DFT results

Crystal  Case  Method  Remark  Result
dissociation of adsorbed MoO(OH)Br₂ into adsorbed MoO₂Br₂ and H on Mo(111)  -  harmonic transition-state theory on optB88-vdW//rev-vdW-DF2  the same calculation in rev-vdW-DF2 missed its lab check on barriers; only an estimate, as no saddle converged  log10 of the forward rate constant in s⁻¹ (200 °C) 8.0; log10 of the forward rate constant in s⁻¹ (300 °C) 8.9; log10 of the forward rate constant in s⁻¹ (400 °C) 9.5; log10 of the backward rate constant in s⁻¹ (300 °C, per site at unit coverages) 0.0
dissociation of adsorbed CHCHO into adsorbed C₂H₂ and O on Ru(101̄1)  -  harmonic transition-state theory on RPBE//rev-vdW-DF2  -  log10 of the forward rate constant in s⁻¹ (200 °C) 7.0; log10 of the forward rate constant in s⁻¹ (300 °C) 8.1; log10 of the forward rate constant in s⁻¹ (400 °C) 8.8; log10 of the backward rate constant in s⁻¹ (300 °C, per site at unit coverages) -1.4
the reaction Rh(acac)(CO)2* + O* → Rh(acac)(CO)* + CO2* on Rh(111) precovered with 7.6 O per nm²  1.57 nm² cell, acac: acetylacetonate  harmonic transition-state theory on rev-vdW-DF2  this method missed its lab check on clean surfaces' barriers; the layer rearranges into a higher form than its reference, and a lower one may exist; the search may have missed a lower arrangement of the layer; the barrier may be too low, as DFT didn't follow the whole path; DFT didn't follow the whole path; may be too fast, as any rise to the separated fragments isn't counted  log10 of the forward rate constant in s⁻¹ (200 °C, per site at unit coverages) 3.6; log10 of the forward rate constant in s⁻¹ (300 °C, per site at unit coverages) 5.4; log10 of the forward rate constant in s⁻¹ (400 °C, per site at unit coverages) 6.6
the reaction Ti(NH3)Cl3* → Ti(NH3)Cl2* + Cl* on N/Ti-terminated TiN(100)  -  harmonic transition-state theory on rev-vdW-DF2  this method missed its lab check on barriers  log10 of the forward rate constant in s⁻¹ (200 °C) 3.0; log10 of the forward rate constant in s⁻¹ (300 °C) 4.9; log10 of the forward rate constant in s⁻¹ (400 °C) 6.2
the reaction cyclo[CCCH2CHCCCHCH2]* → CCHCH2CCCH2CHC* on Ir(211)  -  harmonic transition-state theory on rev-vdW-DF2  this method missed its lab check on barriers  log10 of the forward rate constant in s⁻¹ (200 °C) 3.9; log10 of the forward rate constant in s⁻¹ (300 °C) 5.6; log10 of the forward rate constant in s⁻¹ (400 °C) 6.8; log10 of the backward rate constant in s⁻¹ (300 °C) 3.4
reaction TiCpCl3* + H* → TiCpCl2* + HCl* on Al-terminated γ-TiAl(110)  -  harmonic transition-state theory on rev-vdW-DF2  this method missed its lab check on barriers; probably too high; only an estimate, as no saddle converged  log10 of the forward rate constant in s⁻¹ (200 °C, per site at unit coverages) 4.9; log10 of the forward rate constant in s⁻¹ (300 °C, per site at unit coverages) 6.6; log10 of the forward rate constant in s⁻¹ (400 °C, per site at unit coverages) 7.7; log10 of the backward rate constant in s⁻¹ (300 °C, per site at unit coverages) 13.1
surface reaction Al(N(CH₃)₂)2F(ads) → Al(N(CH₃)₂)2(ads) + F(ads) on CoAl(110) with mixed Al/Co termination  -  harmonic transition-state theory on r2SCAN+rVV10//rev-vdW-DF2  the same calculation in rev-vdW-DF2 missed its lab check on barriers; the slab's lower magnetic state isn't used  log10 of the forward rate constant in s⁻¹ (200 °C) 5.4; log10 of the forward rate constant in s⁻¹ (300 °C) 7.0; log10 of the forward rate constant in s⁻¹ (400 °C) 8.1; log10 of the backward rate constant in s⁻¹ (300 °C, per site at unit coverages) 13.1; log10 of the reaction probability per collision from the gas (300 °C) 0.0
the reaction Ni(CH3N(CH2)CH2CH2N(CH3)CH3)* → Ni* + CH3N(CH2)CH2CH2N(CH3)CH3* on Al/Ni-terminated NiAl(110)  -  harmonic transition-state theory on r2SCAN+rVV10//rev-vdW-DF2  the same calculation in rev-vdW-DF2 missed its lab check on barriers; the saddle has no imaginary mode on a rigid slab; DFT didn't follow the whole path  log10 of the forward rate constant in s⁻¹ (200 °C) 2.9; log10 of the forward rate constant in s⁻¹ (300 °C) 4.6; log10 of the forward rate constant in s⁻¹ (400 °C) 5.8; log10 of the backward rate constant in s⁻¹ (300 °C, per site at unit coverages) 10.3
bond scission of adsorbed SiH₃N(CH₃)₂ that gives N(CH₃)₂* and SiH₃* on the Si-terminated (111) surface of CoSi₂  -  harmonic transition-state theory on rev-vdW-DF2  this method missed its lab check on barriers; the surface itself rearranges; only an estimate, as no saddle converged  log10 of the forward rate constant in s⁻¹ (200 °C) 6.2; log10 of the forward rate constant in s⁻¹ (300 °C) 7.4; log10 of the forward rate constant in s⁻¹ (400 °C) 8.3; log10 of the backward rate constant in s⁻¹ (300 °C, per site at unit coverages) 2.5; log10 of the reaction probability per collision from the gas (300 °C) -2.6
the reaction CH2CH* → C2H2* + H* on Si-terminated NiSi2(111)  -  harmonic transition-state theory on r2SCAN+rVV10//rev-vdW-DF2  the same calculation in rev-vdW-DF2 missed its lab check on barriers  log10 of the forward rate constant in s⁻¹ (200 °C) -2.2; log10 of the forward rate constant in s⁻¹ (300 °C) 0.3; log10 of the forward rate constant in s⁻¹ (400 °C) 2.0; log10 of the backward rate constant in s⁻¹ (300 °C, per site at unit coverages) 3.3